Computed values

gas-phase protolysis TaH3Cp2 + CH3OH → TaH3(CH3O)Cp + CpH
functional: ωB97X-D3(BJ)
ΔS‡ (298 K, 1 bar, singlet path, vs. separated reactants): -147.2 J/(mol K)
ΔE_ZPE (singlet TS minus separated reactants): -10.3 kJ/mol

amorphous InGaZnO4 with 6.9 OH/nm², band of the scissor of CH2 bonded to C and N (mixed with the antisymmetric deformation of CH3 bonded to C; 2 modes per cell) at the reacting site before the step O-H* + O-SiH2(NEt2)* → (O)2SiH2* + HNEt2 (earlier: SiH2(NEt2)2 binds at O-H and loses NEt2 as HNEt2), cell covering 1.2 square nanometres
functional: DFT (PBEsol)
remark: not checked against measurements; one small patch, and a learned potential made the glass; rough, from few k-points
total in-plane IR intensity per cell (both components added): 20 km/mol

In-Ga-O in the amorphous phase (In:Ga at. ratio 3:1), O atom (neighbours Ga at 1.85 Å (which has 4 O), In at 2.08 Å (6 O), In at 2.16 Å (6 O)), defect-free quenched configuration #6, spectral broadening 1 eV, measured ZnO peak used as the energy calibration standard
functional: r2SCAN with a full core hole
remark: such values missed their lab check; a learned potential made the glass
oxygen K-edge photoabsorption onset (defined by σ reaching 0.25 Mb): 532.00 eV
centroid energy of the O K-edge absorption spectrum between 528 and 548 eV: 538.46 eV
energy of the 1st of 2 peaks in the oxygen K-edge X-ray absorption spectrum: 533.7 eV
photon energy of O K-edge absorption peak 2 of 2: 537.7 eV

a single Fe adatom at a close-packed step of Cu(100)
functional: RPBE
adsorption energy difference between the foot of the step and the terrace (step minus terrace, negative if the step is favored): -0.418 eV

m-hafnium dioxide, scandium-for-hafnium substitution neighboring a tungsten-for-hafnium substitution, charge +2, spin 1/2, about C1 symmetry, nucleus: W with 7 O at 1.85 to 2.25 Å, part of the defect, 3.66 Å from the atom with the most spin
functional: HSE06 hybrid DFT
remark: transition-metal guests' couplings missed their lab check; the PAW potential made test molecules' isotropic parts too large; the isotropic part lacks core polarization; in a test radical the isotropic part was over 25% off the all-electron value
¹⁸³W hyperfine tensor principal value of smallest magnitude: -0.71 MHz
principal ¹⁸³W hyperfine coupling constant (second largest in magnitude): -0.97 MHz
largest-magnitude ¹⁸³W HFC principal component: -1.17 MHz

amorphous In-Ga-Zn oxide (In:Ga:Zn = 2:3:1), O atom (bonded to 1 In, 1 Ga and 2 Zn at 1.86 to 2.29 Å), defect-free, quenched sample 5
functional: LAK on r2SCAN geometries
remark: such values missed their lab check; a learned potential made the glass
¹⁷O quadrupole coupling constant (C_Q): 1.85 MHz

Ga-Zn-O in the amorphous phase (Ga:Zn at. ratio 2:1), O atom (bonded to 3 Ga at 1.88 to 1.93 Å), quenched sample no. 5, free of defects
functional: LAK on r2SCAN geometries
remark: such values missed their lab check; a learned potential made the glass
¹⁷O quadrupole coupling constant (C_Q): 5.84 MHz

NiSi [Pnma], randomly placed Sn atoms on Si sites, 3.1 per 100 lattice sites, or 6% of the Si sites, atoms at rest, averaged over directions
functional: r2SCAN + Kubo-Greenwood on PBEsol geometries
remark: the extrapolation to zero broadening is over 20% unsure
electrical resistivity in the T → 0 limit: 7.5 micro-ohm cm
residual electrical resistivity normalized by defect concentration: 2.4 μΩ cm per % of sites

reaction of adsorbed HCl with adsorbed O to give adsorbed OH and adsorbed Cl on the Al-terminated (10-11) surface of Ni2Al3
functional: optB88-vdW//rev-vdW-DF2
remark: the same calculation in rev-vdW-DF2 missed its lab check; the top lies below the separated reactants or products
reaction barrier referenced to the separately adsorbed reactants: -0.03 eV

silicon (100) surface (2×1) whose dimers each carry one hydrogen atom and one NH2 group, with all the groups on the same side of the row, F atom (bonded to Si; 0.1 Å above the adsorbate-free surface's top heavy atom; one of 3 alike) of intact adsorbed SiF4, adsorption density 0.85 nm⁻²
functional: PBEsol ΔSCF on r2SCAN+rVV10 geometries
remark: its lab check passed, but had no case like this
binding energy E_b of the fluorine 1s level with respect to the vacuum level of the surface without adsorbates (calibrated to one measured line): 690.63 eV

hydroxyl-covered monoclinic ZrO2(-111) with 4.5 bridged OH groups per nm², band of the bend of OH bonded to Hf and two Zr (the higher in wavenumber of 2 such; one mode per cell) at the reacting site after the step O-HfCl3* + H2O → O-HfCl2(OH)* + HCl (earlier: HfCl4 binds at O-H and loses Cl as HCl), cell covering 1.3 square nanometres
functional: DFT (PBEsol)
remark: not checked against measurements; the product may have lower forms; rough, from few k-points
total in-plane IR intensity per cell (both components added): 200 km/mol

distorted cubic TaN(100) without adsorbates, F atom (bonded to Ta of the surface; one of 2 alike) of reacted CF2 (split into C (on N and Ta) and 2 × F (on Ta)), adsorption density 0.65 nm⁻²
functional: PBEsol ΔSCF on r2SCAN+rVV10 geometries
remark: not checked against measurements; the thin slab distorts; the surface is metastable, as it has a lower form; the slab is probably too thin, so it may be 0.4 eV off; other products may be lower
BE(F 1s) + Φ(adsorbate-free surface) − BE(F 1s, F bonded to C in CF2 gas): -7.80 eV

adsorbate-free rutile SnO2(110), etch step PF3(g) → F (on 1 Sn) + PF2 (on 1 O and 1 Sn) (PF3 breaking its P-F bond), computational cell spanning 1.29 nm² in the surface plane
functional: r2SCAN+rVV10
remark: sensitive to the slab's thickness; charges from the smooth valence density
AIM atomic charge of the reacting Sn at the TS geometry: 2.60 e
AIM atomic charge of the reacting O at the TS geometry: -1.30 e
AIM atomic charge of the reacting P at the TS geometry: 2.30 e
AIM atomic charge of the reacting F at the TS geometry: -0.73 e

amorphous In-Zn oxide (In:Zn = 5:1), O atom (bonded to 3 In and 1 Zn at 1.92 to 2.44 Å), defect-free, quenched sample 7
functional: r2SCAN with semicore states
remark: such values missed their lab check; a learned potential made the glass
¹⁷O quadrupole coupling constant (C_Q): 2.84 MHz

amorphous In-Ga-Zn oxide (In:Ga:Zn = 1:4:1), O atom (bonded to 3 Ga at 1.83 to 1.96 Å), defect-free, quenched sample 8
functional: LAK on r2SCAN geometries
remark: such values missed their lab check; a learned potential made the glass
¹⁷O quadrupole coupling constant (C_Q): 4.47 MHz

gaseous TiEtCl, name: chloro(ethyl)titanium
functional: binary-encounter-Bethe (BEB) theory on G0W0 levels//ωB97X-D3(BJ)
remark: not checked against measurements
total cross section for ionization by electron impact at 50 eV: 13.8 Å²
total cross section for ionization by electron impact at 70 eV: 14.3 Å²
total cross section for ionization by electron impact at 100 eV: 13.8 Å²
total cross section for ionization by electron impact at 200 eV: 10.8 Å²
total cross section for ionization by electron impact at 500 eV: 6.29 Å²
total cross section for ionization by electron impact at 1000 eV: 3.80 Å²

In-Ga-Zn oxide (amorphous, 2:1:3 metal atomic ratio), O atom (bonded to 1 In and 3 Zn at 1.95 to 2.15 Å), quenched sample no. 5, free of defects
functional: LAK on r2SCAN geometries
remark: such values missed their lab check; a learned potential made the glass; the sign means little, as η is near 1
¹⁷O quadrupole coupling constant (C_Q): -2.79 MHz

the reaction HF* → F* + H* on Si-terminated Mo3Si(110) precovered with 17.7 F per nm², 1.35 nm² cell
functional: harmonic transition-state theory on r2SCAN+rVV10//rev-vdW-DF2
remark: the same calculation in rev-vdW-DF2 missed its lab check on clean surfaces' barriers; the surface itself rearranges; the barrier may be too high, as the path starts above the reactants' lowest state; the layer rearranges into a higher form than its reference, and a lower one may exist
log10 of the forward rate constant in s⁻¹ at 200 °C: -8.9
log10 of the forward rate constant in s⁻¹ at 300 °C: -5.5
log10 of the forward rate constant in s⁻¹ at 400 °C: -3.1

thermal ALD of Ru on Ru(10-11) from Ru(C6H6)(chd), then H2O, doses: 10 Pa for 2 s then 100 Pa for 10 s, with 5 s purges, chd: 1,3-cyclohexadiene
functional: a mean-field microkinetic model on optB88-vdW//rev-vdW-DF2 (worse than guessing on published processes)
remark: this model missed its lab check; the model has no sink for the precursor's carbon, so any that stays limits growth
T_min of the ALD window (scan range 50–400 °C): 250 °C

Mo3Al [Pm-3n], magnesium diffusion via vacancies, substitutional on the Mo site, paired with a Mo vacancy, chemical potentials limited by the elemental phases or spontaneous vacancy formation, competing compounds neglected
functional: optB86b-vdW on r2SCAN geometries
remark: the same calculation in r2SCAN missed its lab check; an upper bound; diffusion in real samples may be far faster
Mo-rich activation energy for diffusion via equilibrium vacancies: 5.83 eV
Al-rich activation energy for diffusion via equilibrium vacancies: 5.53 eV

Mg/La co-doped SrZrO3 perovskite (1 Mg replacing Zr and 2 La replacing Sr per 8 f.u.), zero-stress geometry in P1, lowest-energy atomic arrangement found, axes chosen so that a_pc ≤ b_pc ≤ c_pc
functional: r2SCAN+rVV10
remark: not checked against measurements
unit-cell dimension a: 4.081 angstrom
b-axis length: 4.086 angstrom
c lattice parameter: 4.087 angstrom
volume per formula unit: 68.16 Å³
average bond angle at the anions bridging octahedra: 153.9 °
maximum deviation of the cell angles from 90°: 0.6 °

SiCl2I2(a) → SiCl2I(a) + I(a) on the Si-terminated (110) face of Mo5Si3
functional: rev-vdW-DF2
remark: this method missed its lab check; DFT didn't follow the whole path
E_TS − E_IS, with the adsorbed reactant as initial state: 0.14 eV
apparent activation energy relative to the gas-phase reactant: -0.64 eV

theta-aluminium oxide, magnesium-for-aluminum substitution, Al site with 6 O ligands, mean bond length 1.93 Å, net spin moment 1 μB when the charge is 0 and 0 μB when it is -1
functional: r2SCAN meta-GGA
remark: depends on the cell's size; from an extrapolated curve; such values missed their lab check
relaxation energy in charge state 0, from the equilibrium geometry of charge state -1: 0.39 eV
electron–phonon coupling strength (Huang–Rhys factor) in charge state 0, from the geometry of charge state -1: 4.1

clean (10-10) surface of β-Si3N4, S atom (bonded to H and C, and to Si of the surface) of intact adsorbed EtSH, adsorption density 0.76 nm⁻²
functional: r2SCAN+rVV10
d(S–H): 1.35 angstrom
d(S–C): 1.86 angstrom
length of the S-Si bond to the substrate: 2.29 angstrom
height h above the top non-H atom of the adsorbate-free slab: 2.6 angstrom

bare β-Ga2O3(010), F atom (in F3Si; bonded to Si, and to Ga of the surface) of reacted SiF4 (split into F3Si (on Ga and O) and F (on Ga)), coverage 0.73 per nm²
functional: PBEsol ΔSCF on r2SCAN+rVV10 geometries
remark: its lab check passed, but had no case like this; the surface is metastable, as it has a lower form; other products may be lower
binding energy E_b of the fluorine 1s level with respect to the vacuum level of the surface without adsorbates (calibrated to one measured line): 693.69 eV

zircon (ZrSiO4), silicon-site vacancy, charge 0, spin 1, about C1 symmetry, nucleus: Si with 4 O at 1.62 to 1.64 Å, 3.07 Å from the atom with the most spin
functional: HSE06 hybrid DFT
remark: a lower, rearranged state exists; the state is in doubt; the isotropic part lacks core polarization
isotropic ²⁹Si hyperfine parameter A_iso: 0.47 MHz
b(²⁹Si) (A∥ = a + 2b): -0.41 MHz

GaAs(110), with one OH on each top Ga and one H on each top As, reaction O-H* + TiCl4 → O-TiCl3* + HCl (first ligand exchange), 1.35 nm² cell
functional: RPBE//r2SCAN+rVV10
remark: not checked against measurements
E_ads of the unreacted molecule (negative = bound): 0.12 eV
ΔE_rxn from the separated reactants to the separated products: -0.09 eV
energy of reaction from isolated reactants to isolated products, at the best site identified: -0.16 eV
reaction energy from separated reactants to adsorbed products, before desorption: -0.08 eV
product desorption energy: -0.01 eV

exchange reaction RhF6(g) + GeH4(g) → RhHF5(g) + GeH3F(g)
functional: r2SCAN-D4//ωB97X-D3(BJ)
remark: not checked against measurements; a species has a lower, rearranged form
ΔH of reaction at 298 K: -71.5 kJ/mol

ordinary Si-Si bond close to the interface of SiO2 with Si0.75Ge0.25(001) coherently strained to Si, 1.5 Å into the Si0.75Ge0.25 from interface 1, total charge 0, reaction: Si-Si + HF → Si-F + H-Si
functional: r2SCAN+rVV10 + transition-state theory with a kT/h prefactor
remark: one path at one site in one model; not checked against measurements
log10 of the ZPE-corrected reverse rate constant in s⁻¹ at 125 °C: -8.7
log10 of the ZPE-corrected reverse rate constant in s⁻¹ at 400 °C: 0.4

interstitial Cl near the interface of HfO2/SiO2 on Si(001) (model 2), 1.7 Å into the amorphous SiO2 from interface 4, the lower (001) face of Si against SiO2, bonded to 1 Si at charge +1, bonded to 1 Hf + 1 Si at charge -1
functional: HSE06 hybrid DFT
remark: one site in one model; its rebonding leaves an atom further out short of a bond; its depth differs with its charge; this method missed its lab check; includes rebonding
vertical transition level relative to the Si valence band maximum, q = 0 → -1: 1.17 eV
energy gained by relaxing the defect in charge state -1 from the geometry of charge state 0: 0.36 eV
ΔQ (0/-1): 33.4 amu^½ Å

single Zn adatom on 4H-SiC(0001), with one H on each top Si atom
functional: r2SCAN+rVV10
d_min(adatom–H) at the saddle point of the lowest-energy hopping path: 3.08 angstrom
perpendicular height at the transition state for the most favourable hop, referenced to the clean surface's highest atom: 2.63 angstrom
Bader charge in the transition state (TS) of the easiest hop: 0.02 e
unsigned Hirshfeld spin moment of the adatom in the transition state for the easiest hop: 0.00 Bohr magnetons

germanium solute at the Σ11[1-10](113) symmetrical tilt grain boundary in face-centered cubic iridium, replacing the most tightly squeezed iridium atom, one solute atom for every 0.86 nm²
functional: r2SCAN meta-GGA
remark: this method missed its lab check
segregation energy relative to a substitutional site in bulk Ir (negative = favorable segregation): -0.01 eV